Within DFT-r2SCAN, GaAlN2 [No. 26] (remark: signs depend on the cell's orientation) is found to have a r51 of -0.27 pm/V and a r42 of -0.21 pm/V. Within DFT-r2SCAN, Na2PdIrF8 [P-1] is found to have an absolute local spin moment on Ir including SOC of 0.31 Bohr magnetons and a net spin moment μS from a spin-orbit calculation of 0.61 μB per formula unit. Sr2MgP2 [No. 36] was studied in HSE06+SOC, where its ni at 900 K equals 3.5e+14 per cm³. Within r²SCAN+rVV10, Cs2HgGaI3 [No. 71] is found to have a Hg quadrupolar coupling magnitude of 719 MHz and a position of the highest-frequency peak in the mercury NQR spectrum of 359 MHz. Ag2CdGeTe2Se2 [No. 5] was studied in GW (G0W0@r²SCAN), where its calculated direct band gap equals 0.71 eV, its calculated energy gap including spin-orbit interaction equals 0.62 eV and its calculated lowest direct energy gap with spin–orbit effects equals 0.62 eV. The 197Au nuclear gamma resonance (NGR) spectrum of ZrTiAu2Ge4 [No. 99] was studied in DFT-r2SCAN, where its Mössbauer quadrupole splitting of gold equals 0.84 mm/s, its main component Vzz of the EFG tensor at Au equals 7.79 ×10²¹ V/m² and its (Vxx − Vyy)/Vzz at the Au site equals 0.26. P-type carriers in barium metasilicate (BaSiO3) [No. 15] was studied in r²SCAN+SOC (remark: The holes are so heavy that they may hop rather than move in bands, which the calculation assumes), where its Seebeck coefficient S at T = 300 K and doping concentration 1e+21 cm⁻³ equals 142 μV/K. Ni5PdCu6 [No. 71] was studied in r²SCAN+SOC, where its magnetic anisotropy constant K equals 0.13 MJ/m³ and its magnetic anisotropy ΔE equals 0.028 meV per magnetic atom. P-type carriers in ditin trisulfide (Sn2S3) [No. 11] was studied in HSE06+SOC, where its maximum PF/τ at 600 K with a Seebeck coefficient of at least 100 μV/K in magnitude equals 17 ×10¹⁰ W/(m K² s). Nb on Zr's site in ZrSi2O6 [C2/c] was studied in r²SCAN with HSE06 band edges, where its (+1/0) CTL above the VBM equals 4.19 eV, its (+1/0) CTL below the CBM equals 2.59 eV, its (0/-1) CTL above the VBM equals 5.59 eV, its (0/-1) CTL below the CBM equals 1.20 eV, its (-1/-2) CTL above the VBM equals 6.35 eV and its (-1/-2) CTL below the CBM equals 0.44 eV. Fe2Rh4ZnAl [No. 123] was studied in r²SCAN+SOC, where its orbital magnetic moment of rhodium with spins along c equals 0.033 Bohr magnetons and its orbital moment μL of Rh for spins parallel to the a axis equals 0.033 Bohr magnetons. MnCu3Zn12 [No. 123] was studied in r²SCAN+SOC, where its orbital magnetic moment of manganese with spins along c equals 0.013 Bohr magnetons and its orbital moment μL of Mn for spins parallel to the a axis equals 0.010 Bohr magnetons.